First-principles data

* ZnGeO₃(0001) on top of PbS(111): r2SCAN+rVV10 with HSE06 band edges CBM of ZnGeO₃ relative to PbS 0.94 eV
* NbPt₂Rh in P4/mmm: r2SCAN principal EFG component V_zz at the Pt site -6.68 ×10²¹ V/m², platinum electric field gradient (EFG) asymmetry parameter 0.38
* Br₇Fe₂K₂ in P-1: r2SCAN+U+rVV10 net spin moment 0.00 μB per atom
* CrIrP₂Sr in I-4m2: r2SCAN principal EFG component V_zz at the Ir site 14.2 ×10²¹ V/m², iridium electric field gradient (EFG) asymmetry parameter 0.00, magnitude of e²qQ/h at the Ir site 280 MHz, max. NQR freq. (Ir) 140 MHz
* Ir₂NiZn₅ in I4/mmm, 193Ir Mössbauer resonance: r2SCAN ΔE_Q(Ir) 1.29 mm/s, principal EFG component V_zz at the Ir site 8.36 ×10²¹ V/m², iridium electric field gradient (EFG) asymmetry parameter 0.02
* Tl2HgTeSe in P21/m: r2SCAN+rVV10 principal EFG component V_zz at the Hg site 19.9 ×10²¹ V/m², mercury electric field gradient (EFG) asymmetry parameter 0.38, magnitude of e²qQ/h at the Hg site 186 MHz, max. NQR freq. (Hg) 95.4 MHz
* SbSnV in Fmmm: r2SCAN (remark: The state that began with all its spins parallel has moments of quite other sizes, and lies 156 meV per spin above this order in r2SCAN, which is far less than in the model. So its spins don't follow the model, and none of these values can be relied on) AFM–PM transition temperature T_N 1310 K, mean-field ordering temperature 1740 K, θ_CW -684 K, total magnon bandwidth W_mag 633 meV, spin-wave velocity along the fastest direction 200 km/s, smallest spin wave velocity 160 km/s
* BaCuScTe2Se in Cmcm, Se vacancy: HSE06 (remark: further charges may be stable) trap level E_t − E_v (2+/0) 0.58 eV, trap depth E_c − E_t (2+/0) 0.43 eV
* CrNbO₆Sc in P-31c: r2SCAN + spin-orbit coupling magnetocrystalline anisotropy energy per unit volume -0.38 MJ/m³, magnetocrystalline anisotropy energy -0.24 meV per magnetic atom
* AgMnSe₄Zn₂ in I-42m: r2SCAN one-dimensional r.m.s. amplitude of vibration of silver atoms at 298 K 0.165 Å, one-dimensional r.m.s. amplitude of vibration of zinc atoms at 298 K 0.137 Å, one-dimensional r.m.s. amplitude of vibration of manganese atoms at 298 K 0.130 Å, one-dimensional r.m.s. amplitude of vibration of selenium atoms at 298 K 0.126 Å
* OsPS in P21/c: r2SCAN principal EFG component V_zz at the Os site -19.5 ×10²¹ V/m², osmium electric field gradient (EFG) asymmetry parameter 0.11, magnitude of e²qQ/h at the Os site 405 MHz, max. NQR freq. (Os) 203 MHz
* O₅SSn₂ in P-42₁c, Mn replacing Sn (MnSn), Wyckoff 8e, fractional coordinates (0.01, 0.16, 0.13), defect formation energy minimized over allowed chemical potentials: r2SCAN with HSE06 band edges (remark: further charges may be stable) formation energy at the VBM for charge state +3 -1.51 eV, formation energy at the VBM for charge state +2 -1.02 eV, formation energy at the VBM for charge state +1 -0.65 eV, formation energy at the VBM for charge state 0 0.69 eV
* a-AlO₀.₃₃N₀.₇₈/MoS₂ monolayer: r2SCAN with hybrid band edges (remark: a learned potential made the glass; this method failed its lab check) VBM of MoS2 relative to AlO0.33N0.78 0.627 eV
* interface of GaSb with InSb0.5As0.5, (001) orientation, at the in-plane lattice constant of InSb0.5As0.5: HSE06 + spin-orbit coupling (remark: a layer has next to no gap) CBM of InSb0.5As0.5 relative to GaSb -0.430 eV, calculated band gap E_g of InSb0.5As0.5 0.017 eV
* Ir₂NiZn₈ in Immm, 193Ir Mössbauer resonance: r2SCAN ΔE_Q(Ir) 3.10 mm/s, principal EFG component V_zz at the Ir site 17.4 ×10²¹ V/m², iridium electric field gradient (EFG) asymmetry parameter 1
* IrK₄O₆ in R-3c: r2SCAN principal EFG component V_zz at the Ir site 22.1 ×10²¹ V/m², iridium electric field gradient (EFG) asymmetry parameter 0.08, magnitude of e²qQ/h at the Ir site 435 MHz, max. NQR freq. (Ir) 218 MHz
* SnTe₀.₇₅S₀.₂₅ in Pnma, random substitutional alloy: HSE06 calculated E_gap with SO coupling 0.69 eV, calculated direct gap E_g^dir 1.18 eV, calculated bowing parameter b of the energy gap -0.01 eV
* Cu₂SnTe₂ in C2/c: r2SCAN+rVV10 shifted to the HSE06 gap direct contribution to the absorption coefficient at 589 nm 47 per μm
* Mn in Im-3m: r2SCAN universal elastic anisotropy index 3.1
* CdMg₄Te₅ in P3m1, free carriers (electrons): HSE06 + spin-orbit coupling Seebeck coefficient at room temperature and a carrier concentration of 1e+18 cm⁻³ -295 μV K⁻¹, Seebeck coefficient at room temperature and a carrier concentration of 1e+19 cm⁻³ -108 μV K⁻¹, Seebeck coefficient at room temperature and a carrier concentration of 1e+20 cm⁻³ -21 μV K⁻¹
* ferroelectric orthorhombic HfO₂, Er replacing Hf (ErHf), in the growth regime where the defect forms most readily: r2SCAN with HSE06 band edges formation energy ΔE_f with the Fermi level at the center of the bandgap -0.49 eV
* MnO₈S₂ in P-1: r2SCAN+U+rVV10 electron effective mass m* 4.90 m0
* C₂LaMn in Cc: r2SCAN + spin-orbit coupling orbital moment μ_L of La with magnetisation parallel to [2 0 −1] -0.009 μB, orbital moment μ_L of Mn with magnetisation parallel to [2 0 −1] 0.009 μB, La orbital moment for magnetization along [1 0 0.95] -0.006 μB, Mn orbital moment for magnetization along [1 0 0.95] 0.008 μB
* SbI₃/BiOBr vdW heterojunction: r2SCAN+rVV10 interfacial dipole step ΔV 0.002 eV
* CoFe₄ in C2/m: r2SCAN bulk modulus B 187 GPa
* Mn₂S₄Ti in C2/m: r2SCAN + spin-orbit coupling Mn orbital moment for magnetization along the b axis 0.005 μB, Mn orbital moment for magnetization along [0.48 0 1] 0.005 μB
* TiPt2Zn2 in C2/m: r2SCAN principal EFG component V_zz at the Pt site -5.59 ×10²¹ V/m², platinum electric field gradient (EFG) asymmetry parameter 0.63
* F-43m AlAs(100) on F-43m GaAs(100), fit 2: r2SCAN+rVV10 work of separation 2.58 J m-2
* zinc-blende GeSi in F-43m, Al on Si's site: HSE06 trap depth E_c − E_t (0/-) 1.07 eV
* Al₂B₂F₂O₆Sn in I4₁/amd, O antisite on the F site (OF), in the growth regime where the defect forms most readily: r2SCAN with HSE06 band edges formation energy ΔE_f with the Fermi level at the center of the bandgap 1.66 eV
* As₂FeO₈Y in I-4m2: r2SCAN + spin-orbit coupling magnetocrystalline anisotropy energy per unit volume 0.0001 MJ/m³, magnetocrystalline anisotropy energy 0.0001 meV per magnetic atom
* Heusler Ru2MnGa in Fm-3m: r2SCAN + spin-orbit coupling orbital moment μ_L of Ru with magnetisation parallel to [1 1 −1] 0.019 μB, orbital moment μ_L of Mn with magnetisation parallel to [1 1 −1] 0.027 μB